Calculated properties

We ran TASK on tin substituting for gallium near the interface of amorphous SiO₂ on amorphous InGaZnO₄ (6.3 Å into the amorphous InGaZnO4 from interface 1) (remark: one site in one model; shallow levels aren't counted) and found that its stable charge state q for any EF in the a-InGaZnO₄ gap is 1 e.

When Hf on Ga's site near the interface of amorphous Al2O3 on amorphous InGaZnO4 (3.8 Å into the amorphous InGaZnO4 from interface 1) is calculated with HISS (remark: one site in one model; shallow levels aren't counted; includes a wider rearrangement of the stack), the stable charge state q for any EF in the a-InGaZnO₄ gap is 1 e.

We ran TASK on O-vacancy defect near the interface of an amorphous HfO₂ film on amorphous InGaZnO₄ (1.0 Å into the amorphous InGaZnO4 from interface 1) (remark: one site in one model; shallow levels aren't counted; includes a wider rearrangement of the stack; a lower structure may be missing) and found that its stable charge state q for any EF in the a-InGaZnO₄ gap is 2 e.